We ran r2SCAN+U on Ti7O13 (P-1) and found that its highest phonon frequency ω<sub>max</sub> is 829 cm-1, its highest Γ-point LO phonon wavenumber is 829 cm-1, its phonon band center is 383 cm-1, its Debye temperature from the mean phonon frequency is 734 K, its width of the largest phonon bandgap is 0 cm-1 and its ZPE is 71.2 meV per atom.
When Ag<sub>2</sub>GeTe<sub>2</sub>Se (Cmc2<sub>1</sub>) is calculated with r2SCAN+SOC (remark: The undoped crystal's own electrons and holes change the coefficient by 10 μV/K or more up to 10¹⁸ per cm³ at 300 K, up to 10¹⁹ at 600 K and up to 10²⁰ at 900 K, and the second set's often at heavier doping and lower temperature too. Those values, of which some even have their sign reversed, hang on the gap, and on giving electrons and holes the same relaxation time. r2SCAN usually makes a gap too narrow. HSE06 gives these bands a gap of 0.53 eV), the thermoelectric power of the undoped crystal at 300 K with density-of-states scattering is -256 uV/K, the thermoelectric power of the undoped crystal at 600 K with density-of-states scattering is -128 uV/K and the thermoelectric power of the undoped crystal at 900 K with density-of-states scattering is -100 uV/K.
We ran r2SCAN+U and HSE06 on CaLaCrSnO<sub>6</sub> (Pc) and found that its clamped-ion dielectric permittivity ε(∞) is 4.26, its ionic contribution to the dielectric constant is 13.4, its n is 2.06, its optical birefringence is 0.013, its reflectance R (hν < E<sub>g</sub>) is 0.121 and its electronic dipole polarizability is 15.2 Å³ per formula unit.
We ran r2SCAN meta-GGA on CaGe(BO3)2 (R-3) (at 600 K) and found that its cubic-to-harmonic force ratio in percent at classical thermal displacements is 18, its percentage contribution of four-phonon processes to the scattering of heat-carrying phonons is 7 and its coherence contribution to lattice thermal conductivity in percent is 8.